DFT results

| Formula | Symmetry | Theory | Remark | Enthalpy of mixing ΔH_mix from the Pm end members Ga3AlN3As and B3AlN3As [meV/atom] |
|---|---|---|---|---|
| Ga2BAlN3As | Pm | vdW-DF-cx | doubtful: it includes the strain energy of another functional's geometry | -98.44 |